Task: estimate the TPSS result for Mg2Pb5S5Se2 (Cm).
Answer: photon energy at which the absorption coefficient reaches 10 μm⁻¹ 2.073 eV, R(589 nm) 41.84 %, refractive index n (λ = 589 nm) 4.600, imaginary refractive index (589 nm) 0.528, refractive index n (λ = 193 nm) 1.339 and imaginary refractive index (193 nm) 1.608

Q: What does LDA give for chalcopyrite CuBSe$_2$ (biaxial ε$_∥$ = +1%, (100) plane)?
A: The photon energy at which the absorption coefficient reaches 10 μm⁻¹ is 2.462 eV, the R(589 nm) is 34.77 %, the refractive index n (λ = 589 nm) is 3.873, the imaginary refractive index (589 nm) is 0.051, the refractive index n (λ = 193 nm) is 2.621 and the imaginary refractive index (193 nm) is 2.037.

Measurements on unstrained PbO (massicot, Pbcm) find a refractive index of 2.51 (at 589 nm).
Q: What does DD-RSH-CAM give for orthorhombic plumbous oxide (+1% axial strain in the [010] direction)?
A: The photon energy at which the absorption coefficient reaches 10 μm⁻¹ is 3.840 eV, the R(589 nm) is 18.36 %, the refractive index n (λ = 589 nm) is 2.499, the imaginary refractive index (589 nm) is 0.000, the refractive index n (λ = 193 nm) is 2.003 and the imaginary refractive index (193 nm) is 1.702.

Task: estimate the HSE06 result for InWN$_3$ (Pmc2$_1$, No. 26) (biaxial ε$_∥$ = +1%, (001) plane).
Answer: photon energy at which the absorption coefficient reaches 10 μm⁻¹ 2.533 eV, R(589 nm) 35.41 %, refractive index n (λ = 589 nm) 3.934, imaginary refractive index (589 nm) 0.141, refractive index n (λ = 193 nm) 2.111 and imaginary refractive index (193 nm) 1.734

Q: What does r2SCAN give for Zr$_2$N$_2$Te (Immm, No. 71) (biaxial ε$_∥$ = +1%, (001) plane)?
A: The photon energy at which the absorption coefficient reaches 10 μm⁻¹ is 2.541 eV, the R(589 nm) is 31.74 %, the refractive index n (λ = 589 nm) is 3.578, the imaginary refractive index (589 nm) is 0.080, the refractive index n (λ = 193 nm) is 2.096 and the imaginary refractive index (193 nm) is 1.405.

Task: estimate the evGW0@r2SCAN result for Bi$_3$GaS$_3$Te$_3$ (Pm, No. 6) (biaxial ε$_∥$ = +1.2%, (001) plane).
Answer: photon energy at which the absorption coefficient reaches 10 μm⁻¹ 2.174 eV, R(589 nm) 41.89 %, refractive index n (λ = 589 nm) 4.636, imaginary refractive index (589 nm) 0.384, refractive index n (λ = 193 nm) 0.928 and imaginary refractive index (193 nm) 1.845

Q: What does TASK give for Cr3AgO8 (C2/m)?
A: The photon energy at which the absorption coefficient reaches 10 μm⁻¹ is 1.325 eV, the R(589 nm) is 26.05 %, the refractive index n (λ = 589 nm) is 2.500, the imaginary refractive index (589 nm) is 1.128, the refractive index n (λ = 193 nm) is 1.583 and the imaginary refractive index (193 nm) is 1.150.

Task: estimate the TASK result for hafnium triselenide (HfSe$_3$) (P2$_1$/m, No. 11).
Answer: photon energy at which the absorption coefficient reaches 10 μm⁻¹ 2.280 eV, R(589 nm) 29.67 %, refractive index n (λ = 589 nm) 3.373, imaginary refractive index (589 nm) 0.245, refractive index n (λ = 193 nm) 2.289 and imaginary refractive index (193 nm) 1.759